Simulation summary

At the LDA level, an atomically thin sheet of FeSe (space group P4/nmm) (2 layers) (remark: doubtful) shows a density of states within about 0.2 eV of the Fermi energy of 0.733 states/eV per atom.